First-principles data

Task: estimate the GGA-PBEsol result for randomly distributed Sn_Si substitutional defects in titanium disilicide (space group #70) (6.2 per 100 lattice sites, or 9% of the Si sites).
Answer: typical spacing from one tin atom to the closest other tin atom 3.18 Å, typical dNN(Sn→Ti) 2.65 Å, typical dNN(Sn→Si) 2.68 Å, typical spacing from one titanium atom to the closest other titanium atom 3.15 Å, typical dNN(Ti→Si) 2.53 Å and typical spacing from one silicon atom to the closest other silicon atom 2.52 Å